Mg6Cu16Si7 (Fm-3m) by r2SCAN meta-GGA → r²SCAN ΔE_ads(S) -2.06 eV, r2SCAN adsorption energy of H relative to that of S 1.70 eV
NbNi4(121) surface (I4/m), slab: large by r2SCAN meta-GGA → r²SCAN ΔE_ads(S) -2.70 eV
Sr2Rh3Zn(10-11) surface (R-3m), slab: large by r2SCAN meta-GGA → r²SCAN ΔE_ads(S) -2.845 eV
Hf2Ta2Al3(0001) surface (P6/mmm), slab: large by r2SCAN meta-GGA → r²SCAN ΔE_ads(S) -4.20 eV
B19 MoRh (Pmma), (100) surface, slab: large by r2SCAN meta-GGA → r²SCAN ΔE_ads(S) -2.808 eV
MnFe2Co3(110) surface (P4/mmm), slab: large by r2SCAN meta-GGA → r²SCAN ΔE_ads(S) -2.77 eV
MgCu2 (Fd-3m) by r2SCAN meta-GGA → r²SCAN ΔE_ads(S) -2.317 eV
CrCo6Ga5 (Cmmm), (100) surface, slab: large by r2SCAN meta-GGA → r²SCAN ΔE_ads(S) -2.31 eV
Ho3Pt2Ga9 (Immm) by r2SCAN meta-GGA (remark: −2.03 eV on another face) → r²SCAN ΔE_ads(S) -2.501 eV
Rh4Zn3Al(001) surface (P4/mmm) by r2SCAN meta-GGA → r²SCAN ΔE_ads(S) -2.648 eV
NaCu2O2(210) surface (Pnma), slab: large by r2SCAN meta-GGA → r²SCAN ΔE_ads(S) 0.35 eV
BaPd2Au3(10-10) surface (P6/mmm), slab: large by r2SCAN meta-GGA → r²SCAN ΔE_ads(S) -1.62 eV